Simulation summary

compound; space group; functional; interband ε2 averaged over 800–2500 nm
Zr6IrIn2; P-62m; DFT-r2SCAN; 32
Y2Ir5B4; Fmmm; DFT-r2SCAN; 16
LaCoAl; C2/m; DFT-r2SCAN; 33
MnTaTe4; P-3m1; r2SCAN+rVV10; 21
YSc2Pt9; P4/mmm; DFT-r2SCAN; 20
NiPt3Al4; R3; DFT-r2SCAN; 30
Zr5CdPb3; P63/mcm; DFT-r2SCAN; 26
BaSr2LaIn4; R-3m; DFT-r2SCAN; 24
HfZrPd3; C2/m; DFT-r2SCAN; 33
YSc2Ru3; P4/mmm; DFT-r2SCAN; 11
Mn3GaC2; P6_3/mmc; DFT-r2SCAN; 28
LaRh2GaP; P4/nmm; DFT-r2SCAN; 29
ordered W0.25Mo0.75; Cmmm; DFT-r2SCAN; 19
Sc5Hf2Zr4; C2/m; DFT-r2SCAN; 33
Lu3TlN; Pm-3m; DFT-r2SCAN; 3.7
NbNi2Ir; Pmmn; DFT-r2SCAN; 54
NbAl; P2_1/m; DFT-r2SCAN; 31
Y6BiAs3Se2; C2/m; r2SCAN+rVV10; 2.3
MoMnGe; I4/mmm; DFT-r2SCAN; 41
La3IrIn3Si2; P-62m; DFT-r2SCAN; 17
ScRhSi3; Cmmm; DFT-r2SCAN; 26
Pt4Cu3; C2/m; DFT-r2SCAN; 73
ThZnGe2; I4/mmm; DFT-r2SCAN; 29
La4PTe2Se; P2/m; r2SCAN+rVV10; 16
La3Rh2In4; P-6; DFT-r2SCAN; 31
Zr2AuGa3; Cm; DFT-r2SCAN; 34
MgZrCoRh; P4mm; DFT-r2SCAN; 40
MgIr2Sn; P4/mmm; DFT-r2SCAN; 29
Sr2Zn3Ga4Al; P-4m2; DFT-r2SCAN; 20
Ta3Ru5; Pbam; DFT-r2SCAN; 37
TiW; P2_1/m; DFT-r2SCAN; 44
Ca4In3Ge; Pmm2; DFT-r2SCAN; 12